Calculated properties

| formula | space group | case | functional | remark | result |
|---|---|---|---|---|---|
| Ga2TeSe | P63mc | sheet, 1 layer | r2SCAN+D3(BJ) | - | average nearest-neighbor distance ⟨d_NN⟩ 2.497 Å; z_max − z_min of the atomic positions 4.844 Å; a-axis lattice constant 3.917 Å |
| fluorite-type Al2Cu | - | (111)-oriented surface, film 13.2 angstroms in thickness | r2SCAN | - | average nearest-neighbor distance ⟨d_NN⟩ 2.455 Å; height difference between the highest and lowest nuclei in the film 11.20 Å; minimum atomic pair distance r_min 2.426 Å |
| trigonal Cd2SeTe | P3m1 | (11-20)-oriented surface, film 4.5 angstroms in thickness | PBE | - | average nearest-neighbor distance ⟨d_NN⟩ 2.654 Å; height difference between the highest and lowest nuclei in the film 3.010 Å; minimum atomic pair distance r_min 2.604 Å |
| rhombohedral Li3AgPCl | R3m | (11-20)-oriented surface, film 3.5 angstroms in thickness | PBEsol | - | average nearest-neighbor distance ⟨d_NN⟩ 2.349 Å; height difference between the highest and lowest nuclei in the film 2.721 Å; minimum atomic pair distance r_min 2.288 Å |
| trigonal PdAgCuIn | P3m1 | (11-20)-oriented surface, film 7.6 angstroms in thickness | PBE | - | average nearest-neighbor distance ⟨d_NN⟩ 2.626 Å; height difference between the highest and lowest nuclei in the film 6.935 Å; minimum atomic pair distance r_min 2.456 Å |
| tetragonal CuO (cupric oxide) | P4_2/mmc | (101)-oriented surface, film 10.2 angstroms in thickness | PBE | - | average nearest-neighbor distance ⟨d_NN⟩ 1.896 Å; height difference between the highest and lowest nuclei in the film 8.716 Å; minimum atomic pair distance r_min 1.840 Å |
| WGeSi | - | (110) film, about 12 Å thick, with Ta for the outermost Ge | PBE | - | average nearest-neighbor distance ⟨d_NN⟩ 2.585 Å; z_max − z_min of the atomic positions 9.858 Å; distance from a substituent to the closest unsubstituted atom of the slab 2.640 Å |
| Li2RuSb2 | Cmcm | (010) surface, 21.0 Å film | PBEsol | - | average nearest-neighbor distance ⟨d_NN⟩ 2.724 Å; height difference between the highest and lowest nuclei in the film 18.78 Å; minimum atomic pair distance r_min 2.437 Å |
| rhombohedral PdNi | R-3m | (11-20)-oriented surface, film 9.3 angstroms in thickness | PBEsol | - | average nearest-neighbor distance ⟨d_NN⟩ 2.500 Å; height difference between the highest and lowest nuclei in the film 8.005 Å; minimum atomic pair distance r_min 2.407 Å |
| Rh2S3 | R-3c | (0001) surface, 7.9 Å film | PBE | - | average nearest-neighbor distance ⟨d_NN⟩ 2.286 Å; height difference between the highest and lowest nuclei in the film 6.605 Å; minimum atomic pair distance r_min 2.208 Å |
| tetragonal HfZrO4 (HZO) | I4_1/a | (110)-oriented surface, film 7.1 angstroms in thickness | r2SCAN | - | average nearest-neighbor distance ⟨d_NN⟩ 2.012 Å; height difference between the highest and lowest nuclei in the film 5.649 Å; minimum atomic pair distance r_min 1.992 Å |
| tetragonal TiNbCN | P4/mmm | (110)-oriented surface, film 6.5 angstroms in thickness | PBEsol | - | average nearest-neighbor distance ⟨d_NN⟩ 2.101 Å; height difference between the highest and lowest nuclei in the film 4.597 Å; minimum atomic pair distance r_min 2.008 Å |
| Janus PtSSe | P3m1 | 2D sheet, thickness of 5 layers | PBE+D3(BJ) | - | average nearest-neighbor distance ⟨d_NN⟩ 2.451 Å; z_max − z_min of the atomic positions 21.55 Å; mean interlayer spacing ⟨d⟩ 4.755 Å |
| zinc-blende GaSb | F-43m | (110) surface, 4.4 Å film | PBE | - | average nearest-neighbor distance ⟨d_NN⟩ 2.643 Å; height difference between the highest and lowest nuclei in the film 2.777 Å; minimum atomic pair distance r_min 2.643 Å |
| orthorhombic WMoSe4 | Pmmn | 2D sheet, thickness of 2 layers | PBE+D3(BJ) | - | average nearest-neighbor distance ⟨d_NN⟩ 2.533 Å; z_max − z_min of the atomic positions 9.760 Å; mean interlayer spacing ⟨d⟩ 6.397 Å |
| Pd4S | P-421c | (100) surface, 10.2 Å film | PBEsol | - | average nearest-neighbor distance ⟨d_NN⟩ 2.293 Å; height difference between the highest and lowest nuclei in the film 9.050 Å; minimum atomic pair distance r_min 2.240 Å |
| monoclinic RhCo | C2/m | (001)-oriented surface, film 3.9 angstroms in thickness | PBEsol | - | average nearest-neighbor distance ⟨d_NN⟩ 2.453 Å; height difference between the highest and lowest nuclei in the film 2.261 Å; minimum atomic pair distance r_min 2.406 Å |
| orthorhombic Ta2W2Mo | Fmm2 | (010)-oriented surface, film 6.8 angstroms in thickness | PBEsol | - | average nearest-neighbor distance ⟨d_NN⟩ 2.711 Å; height difference between the highest and lowest nuclei in the film 4.619 Å; minimum atomic pair distance r_min 2.675 Å |
| hexagonal Pb3Sn | P6_3/mmc | (0001)-oriented surface, film 8.5 angstroms in thickness | PBEsol | - | average nearest-neighbor distance ⟨d_NN⟩ 3.358 Å; height difference between the highest and lowest nuclei in the film 5.466 Å; minimum atomic pair distance r_min 3.321 Å |
| tetragonal In3P2Sb | I-4m2 | (100)-oriented surface, film 6.5 angstroms in thickness | PBEsol | - | average nearest-neighbor distance ⟨d_NN⟩ 2.589 Å; height difference between the highest and lowest nuclei in the film 5.167 Å; minimum atomic pair distance r_min 2.538 Å |
| monoclinic TaNbSe2Te2 | Cm | 2D sheet, thickness of 2 layers | PBE+D3(BJ) | - | average nearest-neighbor distance ⟨d_NN⟩ 2.650 Å; z_max − z_min of the atomic positions 10.53 Å; mean interlayer spacing ⟨d⟩ 6.631 Å |
| tetragonal BeZnO2 | I-42d | (110)-oriented surface, film 4.6 angstroms in thickness | PBE | - | average nearest-neighbor distance ⟨d_NN⟩ 1.649 Å; height difference between the highest and lowest nuclei in the film 3.352 Å; minimum atomic pair distance r_min 1.535 Å |
| cubic Fe (iron) | Fm-3m | (110)-oriented surface, film 6.0 angstroms in thickness | PBEsol | doubtful | average nearest-neighbor distance ⟨d_NN⟩ 2.296 Å; height difference between the highest and lowest nuclei in the film 4.558 Å; minimum atomic pair distance r_min 2.279 Å |
| Cu2GeSe3 | Cc | (010) surface, 5.9 Å film | PBEsol | - | average nearest-neighbor distance ⟨d_NN⟩ 2.377 Å; height difference between the highest and lowest nuclei in the film 4.415 Å; minimum atomic pair distance r_min 2.361 Å |